At the DFT (PBEsol) level, a two-dimensional crystal of GaInSSe shows a reciprocal of the direction-averaged inverse hole effective mass of 0.699 m₀.
According to r2SCAN meta-GGA, Ni<sub>3</sub>CoFe [#160] has a formation energy from the elements of 0.0 eV per atom.
At the BLYP level, CoIrLaO<sub>6</sub> [#149] (external pressure of 2 GPa) shows a DOS near E<sub>F</sub> (about ±0.2 eV) of 0.463 states/eV per atom, a spin polarization near the Fermi level of 10.65 % and a largest on-site spin moment of 1.064 μB.
At the GAM level, FePtPd3Mn3 [Pmm2] (remark: not the ground state) shows a DOS near E<sub>F</sub> (about ±0.2 eV) of 0.757 states/eV per atom, a spin polarization near the Fermi level of -61.99 % and a largest on-site spin moment of 4.056 μB.
According to rigid-ion Morse (force field), Sc<sub>4</sub>SrBaO<sub>8</sub> [#162] has a bulk modulus B of 76 GPa.
According to r2SCAN meta-GGA, W2Si [P-31m] (-1% biaxial strain in the (0001) plane) has an average volume per atom of 18 Å³/atom.
At the SevenNet-l3i5 (machine-learned potential) level, AlCu<sub>3</sub>Ag<sub>3</sub> [#160] shows a bulk modulus B of 102 GPa.
According to HISS, NbNi2Zn3 [P4/mmm] has a theoretical energy band gap of 0.0 eV.